Computed values

cubic TaMnCoAl [F-43m] | GW (G₀W₀@PBE) (remark: doubtful: the step to a band edge, which was taken from another method's bands, may not hold here) | calculated Eg^dir 0.213 eV
rhombohedral Sm4Cr3P6 [R-3m] | GGA-PBE | a-axis lattice constant 6.976 Å | lattice parameter c 21.40 Å
orthorhombic FeRhNiAl [Pmmm] | GGA-PBEsol | electronic DOS in a window of about ±0.2 eV centered on the Fermi energy 0.954 states/eV per atom | average Fermi velocity 2.522 10⁵ m/s | spin polarisation of the electronic states near the Fermi level -68.90 % | largest atomic spin magnetic moment 2.816 Bohr magnetons
tetragonal SnMgO2 [P4mm] | RPBE+D3 | atomic volume 17 A^3/atom
hexagonal HgAl3 [P-6m2] | r²SCAN | electronic DOS in a window of about ±0.2 eV centered on the Fermi energy 0.315 states/eV per atom
InGaAl2S6 [Cm] | GGA-PBEsol | average S-site bond length (first coordination sphere) 2.304 Å
cubic NbRuSb [F-43m], using the NbCoSb cell parameters | rVV10 (remark: without LO-TO splitting) | top zone-centre optical mode 266 cm⁻¹
trigonal WZrSeTe3 [P3m1], -2.25% [1-100] uniaxial strain | r2SCAN+rVV10 | electronic DOS in a window of about ±0.2 eV centered on the Fermi energy 0.293 states/eV per atom
rhombohedral HgZnTe2 [R3m], under biaxial strain of +2.4% in the (0001) plane, other dimensions fixed | PET-MAD-S 1.6 (machine-learned potential) | strain energy Es 10.38 meV/atom | avg. in-plane stress (+ = tension) 2.067 GPa
ZrSnS2Se2, ultrathin sheet | GGA-PBE (remark: doubtful) | WF 6.1 eV
rhombohedral P4Te3 [R-3m] | LDA (remark: doubtful) | electronic DOS in a window of about ±0.2 eV centered on the Fermi energy 0.155 states/eV per atom
monoclinic GeSi3O8 [C2/m], under biaxial strain of -1% in the (100) plane | SCAN | calculated Eg^dir 4.812 eV
orthorhombic Mo4IrPt2Ag [Pmm2], under biaxial strain of -0.75% in the (001) plane | LDA | electronic DOS in a window of about ±0.2 eV centered on the Fermi energy 0.658 states/eV per atom | strain energy Es 3.034 meV/atom | avg. in-plane stress (+ = tension) -4.636 GPa
TiNb2N3 [P-3m1], on the lattice of HfNb2N3 | LDA | electronic DOS in a window of about ±0.2 eV centered on the Fermi energy 0.498 states/eV per atom
BaSrZrTiO6 [P4/n] | GGA-PBE | calculated bandgap energy 2.5 eV
trigonal copper(I) aluminate [P3m1] | r2SCAN+D3(BJ)-ATM | calculated bandgap energy 0.0 eV